{"compound": "low-density amorphous structure of InGaZnO4 at 5.53 grams per cubic centimetre", "system": "O atom (bonded to 1 In, 1 Ga and 2 Zn; 2.92 Å from the defect) at an O vacancy (charge 0; the missing O was bonded to 1 In and 2 Ga; nearest metals Ga at 1.6 Å, In at 1.7 Å, Ga at 2.5 Å, Zn at 3.0 Å and Ga at 3.5 Å)", "method": "LAK on r²SCAN geometries", "remark": "such values missed their lab check; a learned potential made the glass", "quadrupole coupling C_Q of ¹⁷O [MHz]": 2.43}